Simulation summary

bare Ru(0001) slab, surface Ru atom (bonded to 9 Ru, and to F of the adsorbate; level with the adsorbate-free surface's top heavy atom; one of 7 alike) beside the adsorbed product of the step WF6 → WF5* + F*, coverage 0.99 per nm² by PBEsol ΔSCF on r2SCAN+rVV10 geometries (remark: its lab check passed, but had no case like this; the product may have lower forms) → core-level Ru 3d5/2 binding energy (from the Fermi level, calibrated to one measured line) 279.79 eV, core-level Ru 3d5/2 binding-energy shift (relative to the substrate's own line) -0.20 eV